BaMn₂PAs in I4mm; PBEsol; transverse acoustic velocity v_T in polycrystalline form 2.767 km s⁻¹; Debye temperature from elastic constants 346.2 K
Cu2O3 in Fdd2; PBEsol; polycrystalline shear modulus in the Voigt-Reuss-Hill approximation 45.95 GPa; Young's modulus (Voigt–Reuss–Hill average) 120.9 GPa; Poisson's ratio (Voigt–Reuss–Hill average) 0.316; longitudinal wave velocity of the polycrystalline aggregate 5.343 km s⁻¹; transverse acoustic velocity v_T in polycrystalline form 2.773 km s⁻¹; Debye temperature from elastic constants 432.8 K
PbSnSSe in R3m, +2.4% biaxial strain in the (0001) plane; SOGGA; E_strained − E_unstrained 6.741 meV/atom; average in-plane stress (σ_xx + σ_yy)/2 (tensile > 0) 1.749 GPa
TiMoGe₄ in Cmmm; r²SCAN; mass density 7.794 g/cc; ⟨d_NN⟩ 2.707 Å; lattice parameter along the a axis 4.726 Å; b-axis length 8.324 Å; lattice parameter c 4.704 Å; mean Ti-site bond distance (CN = 10) 2.734 Å
Na2Ti2O5 in C2/m; MACE-MPA-0 (machine-learned potential); volume 14.3 Å³ per atom
SrAg₅ in F4̄3m, at 1.5 GPa; r²SCAN; D(E) averaged from about 0.2 eV below to about 0.2 eV above E_F 0.472 states/eV per atom
Co₂TaSi₂ in I4/mmm; PBEsol (remark: without LO-TO splitting); highest-frequency Γ mode without LO–TO splitting 578 1/cm
InGaAsP in P-4m2; HISS; calculated E_g (direct) 1.670 eV